Task: estimate the HSE06 hybrid DFT result for a Ba dopant on a Cs site (BaCs) in monoclinic ordered Cs0.5K0.5PtO2 (Pm, #6) (sublattice concentration 1/4) (remark: doubtful: the cells may differ in a second way, such as a distortion that only some of them made, so their differences needn't come from the stated change).
Answer: density of states within about 0.4 eV of the Fermi energy 0.287 states/eV per atom

Task: estimate the r²SCAN+SOC result for a Zr dopant on a Ta site (ZrTa) (site 1 of 2) in 6R-TaSe2 (sublattice concentration 1/8) (remark: doubtful: the cells may differ in a second way, such as a distortion that only some of them made, so their differences needn't come from the stated change).
Answer: density of states within about 0.4 eV of the Fermi energy 0.453 states/eV per atom

Task: estimate the DFT-LDA result for a neutral B interstitial defect (B_i) in hexagonal Mn3Fe3Ge2 (P-6m2, #187) (simulation box of 24 atoms).
Answer: density of states within about 0.4 eV of the Fermi energy 0.915 states/eV per atom, spin polarization near the Fermi level -23.23 %, total magnetic moment per cell 43.4 μB and largest atomic spin magnetic moment 2.857 μB

Q: What does PET-OMat-S (machine-learned potential) give for orthorhombic In5P3S3 (Pmm2, #25)?
A: The ΘD (elastic) is 229.6 K.